Calculated properties

PBEsol predicts that La4Se7S in P1 has an energy of formation of -1.81 eV per atom.
PBEsol predicts that Mn<sub>2</sub>TaTi<sub>3</sub> in P4/mmm has an energy of formation of -0.18 eV per atom.
SevenNet-l3i5 (machine-learned potential) gives BHf<sub>3</sub>Se<sub>3</sub> in P2<sub>1</sub>/m an energy of formation of -1.20 eV per atom.
PBEsol predicts that Cs<sub>2</sub>PdS<sub>2</sub> in Immm has an energy of formation of -0.95 eV per atom.
rVV10 gives CrCu<sub>2</sub>S<sub>4</sub> in I-42m an energy of formation of -0.49 eV per atom.
LDA predicts that Ca2Pb in Pnma (remark: doubtful: it includes the strain energy of another functional's geometry) has an energy of formation of -0.69 eV per atom. When it is measured, the formation enthalpy is -215.6 kJ/mol.
PBEsol predicts that O3-sodium titanium disulfide in R-3m has an energy of formation of -1.43 eV per atom.
PET-OMAD-S (machine-learned potential) gives Sc8BiSb3S4 in Fmm2 an energy of formation of -1.39 eV per atom.